## Sc3Ru2Pt intermetallic (space group P-3m1), neutral vacancy on the scandium sublattice (next to 4 Pt and 4 Ru), 36 atoms/cell
DFT (LDA) results
DOS near E_F (about ±0.4 eV): 0.554 states/eV per atom

## tungsten arsenide WAs2 (space group C2/m), neutral arsenic-on-tungsten antisite defect, 36 atoms/cell
DFT-HSE06 results
DOS near E_F (about ±0.4 eV): 0.280 states/eV per atom

## Ir3PtNi4Si8 (space group Pm), neutral Si vacancy (site 6 of 8), 32-atom cell
DFT-PBEsol results
DOS near E_F (about ±0.4 eV): 0.337 states/eV per atom

## Y4N3 (space group Pm-3m)
r²SCAN+D3(BJ)-ATM results
DOS near E_F (about ±0.4 eV): 0.333 states/eV per atom

## hafnium zirconium titanium nitride HfZr4TiN6 (space group Pm), neutral vacancy on the nitrogen sublattice (next to 2 Hf, 1 Ti and 3 Zr), 24 atoms/cell
DFT-PBEsol results
DOS near E_F (about ±0.4 eV): 0.354 states/eV per atom

## W3Mo5 (space group Im-3m)
DFT-HSE06 results
DOS near E_F (about ±0.4 eV): 0.392 states/eV per atom

## La3AgAl3Ge2 (space group P31m), neutral Al interstitial, 27-atom cell
HSE03 results
DOS near E_F (about ±0.4 eV): 0.404 states/eV per atom

## YSc2N3 (space group P-3m1), neutral Sc-on-Y antisite, 24-atom cell
DFT-r2SCAN results
DOS near E_F (about ±0.4 eV): 0.015 states/eV per atom

## zirconium niobium nitride ZrNb2N3 (space group R32), neutral carbon at an interstitial site, 48 atoms/cell
DFT-PBEsol results
DOS near E_F (about ±0.4 eV): 0.323 states/eV per atom

## Ir3Cu intermetallic (space group C2/m), neutral vacancy on the iridium sublattice (next to 4 Cu and 8 Ir), 36 atoms/cell
r²SCAN+SOC results
DOS near E_F (about ±0.4 eV): 0.920 states/eV per atom

## titanium vanadium antimonide Ti10VSb5 (space group C2)
N12 results
DOS near E_F (about ±0.4 eV): 1.105 states/eV per atom

## A15 Nb3Pt (space group Pm-3n), tungsten substitutional on niobium, 1 of 24 replaced
DFT-PBEsol results
DOS near E_F (about ±0.4 eV): 1.090 states/eV per atom

## TaS2 (space group R-3m)
optB88-vdW results
DOS near E_F (about ±0.4 eV): 0.484 states/eV per atom

## Ti4Pt3 intermetallic (space group R-3), neutral hydrogen at an interstitial site, 28 atoms/cell
r²SCAN+SOC results
DOS near E_F (about ±0.4 eV): 0.941 states/eV per atom

## Ti4AgCu3Al4 intermetallic (space group Amm2), neutral vacancy on the copper sublattice (site 2 of 2), 36 atoms/cell
DFT-PBEsol results
DOS near E_F (about ±0.4 eV): 0.850 states/eV per atom
spin polarization near E_F: -2.84 %
net magnetic moment of the simulation cell (spin only): 10.97 μB
maximum atom-resolved spin moment: 0.933 μB

## Mg14YMn intermetallic (space group P-6m2), neutral vacancy on the magnesium sublattice (next to 10 Mg and 2 Y), 32 atoms/cell
BEEF-vdW results
DOS near E_F (about ±0.4 eV): 0.583 states/eV per atom
spin polarization near E_F: -12.60 %
net magnetic moment of the simulation cell (spin only): 8.156 μB
maximum atom-resolved spin moment: 3.810 μB

## Y8GeAs3Te3 (space group R-3m), neutral nitrogen at an interstitial site, 30 atoms/cell
r²SCAN+SOC results
DOS near E_F (about ±0.4 eV): 0.331 states/eV per atom

## cesium iron phosphide CsFe2P2 (space group I4/mmm)
WC results
DOS near E_F (about ±0.4 eV): 0.880 states/eV per atom

## Y6RhIn2 intermetallic (space group P-62m), neutral indium-on-yttrium antisite defect (14-fold site), 27 atoms/cell
DFT-HSE06 results
DOS near E_F (about ±0.4 eV): 0.844 states/eV per atom

## Sn4SiGe5 (space group Cm), neutral Si-on-Ge antisite (site 3 of 5), 30-atom cell
DFT-HSE06 results
DOS near E_F (about ±0.4 eV): 0.031 states/eV per atom

## ZrRhZnIn intermetallic (space group F-43m), tantalum substitutional on zirconium, 1 of 8 replaced
r²SCAN+SOC results
DOS near E_F (about ±0.4 eV): 0.291 states/eV per atom

## scandium carbide Sc5C (space group C2/m)
SOGGA results
DOS near E_F (about ±0.4 eV): 1.294 states/eV per atom

## Zr4NS (space group I41md)
r²SCAN-L results
DOS near E_F (about ±0.4 eV): 0.530 states/eV per atom

## Ti2MnPt2PdAl2 (space group P-4m2), neutral Pt-on-Pd antisite, 32-atom cell
DFT-PBEsol results
DOS near E_F (about ±0.4 eV): 0.547 states/eV per atom